- C on Si's site near the interface of SiO2 on the polar faces of 4H-SiC, 1.4 Å into the 4H-SiC from interface 2, the C face, (000-1), of 4H-SiC against SiO2, at a site bonded to 4 C: r²SCAN (remark: one site in one model; one charge is only metastable; the same calculation in HSE06 missed its lab check) E$_{t}$ − E$_{v}$ (+1/0), 4H-SiC -0.28 eV, E$_{t}$ − E$_{v}$ (0/-1), 4H-SiC 3.00 eV